DFT results

Calculations on FeZnLuO4 (R3m) with DFT-HSE06 yield a ΔHf of -2.36 eV per atom.

Calculations on the (0001) face of As2SeS2 (R-3m) with r2SCAN+rVV10 yield a γ_surf of 0.16 J/m².

Calculations on In4Ba5Te4S7 (Imm2) with r2SCAN+rVV10 (remark: no self-trapped carrier was found) yield a self-trapping energy for holes of 0.00 eV.

Calculations on the (041) face of Cu3Sr2O5 (Cmmm) with DFT-r2SCAN yield a γ_surf of 1.04 J/m².

Calculations on the (213) face of CdYCaNaF8 (I-4m2) with DFT-r2SCAN yield a γ_surf of 0.64 J/m².

Calculations on Sc3SbSe2 (P-3m1) with r2SCAN+rVV10 yield a bulk modulus B of 83 GPa.

Calculations on the (001) face of GaZrY (I4/mmm) with DFT-r2SCAN yield an E_ads(H) from r2SCAN of -0.33 eV, a ΔE_ads(OH) at the r²SCAN level of -1.841 eV and a r2SCAN adsorption energy of H relative to that of OH of 1.51 eV.

Calculations on nickel sulfate (Cmcm) with DFT-r2SCAN yield a modulus of elasticity in shear of 59 GPa and an elastic modulus (E) of 148 GPa.

Calculations on the (11-1) face of Sn2K2Se5 (C2/c) with r2SCAN+rVV10 yield a γ_surf of 0.28 J/m².

Calculations on FeMn2Ge5 (P-4n2) with DFT-r2SCAN yield a modulus of elasticity in shear of 75 GPa and an elastic modulus (E) of 174 GPa.

With DFT-HSE06, we obtain for AlGa2AsSe3 (Cm) a theoretical Eg of 1.60 eV.

With DFT-r2SCAN, we obtain for TiK2Si3O9 (P63/m) a self-trapped hole level depth of 2.32 eV and a self-trapping energy for holes of 0.881 eV.

With G0W0@r2SCAN, we obtain for Mg2InPN4 (Pc) (start: r²SCAN) a smallest direct energy gap from single-shot GW with r²SCAN orbitals and eigenvalues of 4.20 eV and a ΔEg (direct minus fundamental, G0W0 from r²SCAN) of 0.21 eV.

With DFT-r2SCAN, we obtain for Bi2W3O16Te2 (C2/c) a bulk modulus B of 57 GPa.

With DFT-r2SCAN, we obtain for the (10-1) face of Al2Ca3P4 (C2/c) a γ_surf of 0.65 J/m².

Calculations on Ga3InO6 (P-1) with DFT-r2SCAN yield a clamped-ion permittivity ε∞ computed with the r2SCAN functional of 3.84.